{"formula": "(001) anticotunnite sodium monosulfide surface", "case": "12.5 Å thick", "xc": "RPBE", "electron affinity [eV]": 1.83}
{"formula": "LaYO3", "sg": "P3m1", "xc": "HSE06@PBE", "theoretical E_gap [eV]": 5.92}
{"formula": "Ga5AlN6", "sg": "Cm", "xc": "PBE0@PBE", "theoretical maximum gap around the Fermi energy [eV]": 4.231, "theoretical energy separation between the highest filled and lowest empty states [eV]": 4.231}
{"formula": "(100) MoWVSi6 surface", "sg": "Fmm2", "case": "9.1 Å thick", "xc": "GGA-PBE", "specific surface energy [J m⁻²]": 2.16}
{"formula": "AgCl", "case": "(001) film, about 11 Å thick", "xc": "vdW-DF-cx", "theoretical smallest valence-to-conduction band gap at the same k-point [eV]": 2.218}
{"formula": "(110) NiFe2 surface", "sg": "Cmme", "case": "4.6 Å thick", "xc": "LDA", "theoretical E_gap [eV]": 0.00}
{"formula": "lead scandium tantalum oxide", "sg": "Amm2", "case": "Sb_Pb, site fraction 1/6", "xc": "GGA-PBE", "remark": "doubtful", "substitution energy E_sub [eV]": 1.69}
{"formula": "(110) SnInNi2 surface", "sg": "Fm-3m", "case": "9.0 Å thick", "xc": "GGA-PBE", "mean nearest-neighbour distance [Å]": 2.674, "separation of the film's two opposite outermost atomic planes [Å]": 7.239, "minimum distance between any two atoms [Å]": 2.586}